Computed values

[r²SCAN+rVV10] Rb4Si5O12 (P-4): formation energy from the elements = -2.74 eV/atom
[r²SCAN] Zr2Hf4Cs2C3O6 (P21/c, #14): formation energy from the elements = -2.32 eV/atom
[r²SCAN] Co5GeB2 (I4/mcm): formation energy from the elements = -0.13 eV/atom
[r²SCAN] Ag2CsTe2 (Pnma, #62): formation energy from the elements = -0.48 eV/atom
[r²SCAN] Zr8N9 (P63/mmc, #194): formation energy from the elements = -1.79 eV/atom
[r²SCAN] CoFeSi (Pnma, #62): formation energy from the elements = -0.26 eV/atom
[r²SCAN] TaMoSi2N5 (P3m1): formation energy from the elements = -1.09 eV/atom
[r²SCAN+rVV10] As12SeS8 (P-1, #2): formation energy from the elements = -0.11 eV/atom
[r²SCAN] NbTaHfC3 (P3m1, #156): formation energy from the elements = -0.83 eV/atom
[r²SCAN] CaBi7V8O32 (P1), no spin: formation energy from the elements = -2.17 eV/atom
[r²SCAN+rVV10] D019 Mg0.25Cd0.75: formation energy from the elements = -0.06 eV/atom; vs experiment: formation enthalpy = -20.8 kJ/mol for MgCd3 (298 K)
[r²SCAN] Er8Os5Cu3 (P4/mmm): formation energy from the elements = -0.31 eV/atom
[r²SCAN] Al2CoY (Cmcm, #63): formation energy from the elements = -0.49 eV/atom
[r²SCAN] Cs2MgAuAs (P4/nmm): formation energy from the elements = -0.59 eV/atom
[r²SCAN] Ag2Ca4NaTe6 (P-3m1, #164): formation energy from the elements = -1.28 eV/atom
[r²SCAN] PtMg7Ca24O32 (Fmmm, #69): formation energy from the elements = -2.98 eV/atom
[r²SCAN] ordered Hf0.5Zr0.5C (P4/mmm, #123): formation energy from the elements = -1.04 eV/atom
[r²SCAN+rVV10] Mg4SrTe5 (P213, #198): formation energy from the elements = -1.16 eV/atom
[r²SCAN] AlNi5Co2 (I4/mmm, #139): formation energy from the elements = -0.19 eV/atom
[r²SCAN] Ni11La5 (R3m, #160): formation energy from the elements = -0.25 eV/atom
[r²SCAN+rVV10] CuH2S4 (C2/m, #12): formation energy from the elements = -0.07 eV/atom
[r²SCAN+rVV10] Sc3Ge2Sb (Pmmn): formation energy from the elements = -0.94 eV/atom
[r²SCAN] Ga5Ni4Co3 (P-3m1, #164): formation energy from the elements = -0.26 eV/atom
[r²SCAN] Pb2V2O7 (C2/m): formation energy from the elements = -2.19 eV/atom; vs experiment: Pb2V2O7 (P21/c): formation enthalpy = -2133 kJ/mol (298 K)